Calculated properties

* Bi1 In1 (P4/nmm), r2SCAN structure: r2SCAN (remark: without dispersion, so weakly bound layers or chains may lie too far apart) Sharvin conductance per unit area through the (001) plane 0.173 ×10¹⁵ S/m², Sharvin conductance per unit area through the (100) plane 0.214 ×10¹⁵ S/m², Sharvin conductance per unit area through the (110) plane 0.231 ×10¹⁵ S/m², Sharvin conductance per unit area through the (101) plane 0.207 ×10¹⁵ S/m², Sharvin conductance per unit area through the (111) plane 0.227 ×10¹⁵ S/m²